First-principles data

formula, space group, system, theory, remark, electron effective mass [electron masses]
Li4TiO4, Cmcm, uniaxial strain ε = -1% along [001], PBE+U, "doubtful: the k-points may have missed a band edge, or a crossing of bands", 2.24
NaLiNb2O6, R3, -, PBEsol, -, 1.17
Ga2InB3N6, P3m1, -, PBE, -, 0.43
GaAlP2, P3m1, "+1.5% uniaxial strain along [11-20], other dimensions held", PBE, doubtful, 0.38
SrCaTi2O6, I-42m, -1.5% biaxial strain in the (001) plane, optB88-vdW, doubtful, 0.87
TlInClBr, P4mm, "uniaxial ε_[001] = +2%, ε⊥ = 0", PBE, doubtful, 0.25
SnGeO3, C2/m, -1.5% biaxial strain in the (001) plane, vdW-DF-cx, doubtful, 0.45
KO3Br, R3m, -, PBEsol+D3, doubtful: it relaxed to a cell whose proportions differ from the given one's by over 8%, 0.55
NbVO5, Cm, under +6.75% shear between [010] and [100], PBE+U, -, 1.47
V2O5, P-1, under biaxial strain of +2% in the (100) plane, PBE+D3(BJ), -, 3.47
As2CoAlO6, Pmm2, -, rev-vdW-DF2, -, 0.33
La5YO9, R3, under biaxial strain of +2.4% in the (0001) plane, PBE, -, 1.26
TiGeSi2O8, P3m1, at a pressure of 5 GPa, rSCAN, doubtful, 5.24
NaLaHfTiO6, F-43m, -, PBEsol, doubtful, 0.60
Ruddlesden-Popper Sr2TiO4, I4/mmm, under biaxial strain of +1% in the (110) plane, LAK, doubtful, 0.70
HgZnSiSe4, I-4, -, MS2, -, 0.17
WTeMoO9, P2/m, -, PBEsol, doubtful: the gap is so narrow that the bands may be inverted, 0.22
InGaAl4P6, C222, uniaxial strain ε = -0.75% along [010], WC, doubtful, 0.33
ZrTiO4, Pc, under biaxial strain of -3.6% in the (010) plane, PBEsol, -, 2.04
Sn3S5Se, P3m1, -, PBEsol, -, 0.35
BAlN2, P-4m2, "(001) biaxial strain, ε∥ = -1.5%, ε⊥ = 0", PBEsol, -, 0.43
LaOH, Fddd, -, PBE, -, 0.58
Ta3SbO10, Pm, "uniaxial ε_[100] = +1.6%, ε⊥ = 0", PBEsol, doubtful, 1.31
PbGe2SiO8, C2, uniaxial strain ε = -0.5% along [100], PBE, -, 0.68